Computed values

a free-standing (101) slab of polar orthorhombic (Pca21) Hf₀.₅Zr₀.₅O₂ with 8 cation layers (spontaneous polarization along c, Hf and Zr on alternating atomic planes, 2:1 F-for-O exchange, 3 O replaced per 37 Å² of each surface) was studied in one-shot HSE06 on r2SCAN+rVV10 orbitals and geometries (remark: not checked against measurements; includes the effect of the field from its faces' net charge; the bare film is only metastable; it may have no barrier to the lower form; only metastable), where its energy change from the bare film (per O replaced by 2 F, taking up HF and giving off H2O, negative if favorable) equals -2.038 eV. Within r2SCAN on r2SCAN+rVV10 geometries, a free-standing (100) slab of antipolar orthorhombic (Pbca) ZrO₂ with 6 cation layers (Miller indices based on a 10.1 × 5.3 × 5.1 Å unit cell, each surface carrying 2 extra O in peroxide form per 27 Å² cell) (remark: not checked against measurements; the bare film is only metastable) is found to have an energy change from the bare film (per O added as a peroxide, taking up O2, negative if favorable) of 0.181 eV. Within HSE06 on r2SCAN+rVV10 geometries, a free-standing (101) slab of polar orthorhombic (Pca21) HfO₂ with 6 cation layers (polar along c, added OH⁻/H⁺ ion pairs at 1 per 36 Å² cell, anion on the positive face and cation on the negative) (remark: not checked against measurements; the bare film is only metastable) is found to have an energy change from the bare film (per pair of charges put on the faces, taking up H2O, negative if favorable) of -3.076 eV.